Computed values

wurtzite CdO (P63mc), (11-20) surface, 14.5 Å film
functional: GGA-PBEsol
surface energy: 0.85 J/m²
observed: CdO (Fm-3m): mean surface energy = 0.5 J/m² (rough surface enthalpy from heat of dissolution of powder, heat of solution calorimetry)

K2MnI5 (I4mm), (100) surface, 8.3 Å film
functional: SevenNet-l3i5 (machine-learned potential)
surface energy: 0.02 J/m²

TlYSeTe(11-20) (P-6m2, #187), 4.2 Å film
functional: mBEEF
remark: doubtful: it includes the strain energy of another functional's geometry
surface energy: 0.32 J/m²

CrRbSe2(11-20) (P-3m1, #164), 7.6 Å film
functional: DFT-LDA
remark: doubtful: it includes the strain energy of another functional's geometry
surface energy: 0.56 J/m²

Ni5Pt2Fe2(001) (C2/m, #12), 12.5 Å film
functional: EAM (force field)
surface energy: 2.22 J/m²

ordered In0.6Al0.4P0.6Sb0.4(11-20) (R3m, #160), 6.3 Å film
functional: HSE06 hybrid DFT
remark: doubtful: it includes the strain energy of another functional's geometry
surface energy: 0.58 J/m²

YBa2O3F(100) (P4/nmm, #129), 6.5 Å film
functional: SevenNet-0 (machine-learned potential)
surface energy: 0.66 J/m²

hexagonal C40 titanium disilicide(11-20), 3.9 Å film
functional: GGA-PBEsol
surface energy: 2.01 J/m²

Ni5Co(001) (P2/m, #10), 6.0 Å film
functional: vdW-DF-cx
remark: doubtful: it includes the strain energy of another functional's geometry
surface energy: 2.64 J/m²

RhTaBaO6(11-20) (P312, #149), 7.9 Å film
functional: GGA-PBEsol
surface energy: 0.63 J/m²

AuCsSe2S(001) (C2/c, #15), 3.5 Å film
functional: HSE06 hybrid DFT
surface energy: 0.07 J/m²

TaAgSrS4(100) (P21/m, #11), 11.8 Å film
functional: WC
remark: doubtful: it includes the strain energy of another functional's geometry
surface energy: 0.49 J/m²

Ni5Ta(100) (C2/m, #12), 15.2 Å film
functional: EAM (force field)
surface energy: 2.02 J/m²

PtAgBi2 (P-3m1), (10-10) surface, 11.5 Å film
functional: DFT-LDA
remark: doubtful: it includes the strain energy of another functional's geometry
surface energy: 0.80 J/m²

ZnNiY2(110) (P4/mmm, #123), 12.1 Å film
functional: HSE06 hybrid DFT
remark: doubtful: it includes the strain energy of another functional's geometry
surface energy: 1.16 J/m²

ordered Hf0.75Zr0.25C(110) (P4/mmm, #123), 6.9 Å film
functional: GGA-PBEsol
surface energy: 1.97 J/m²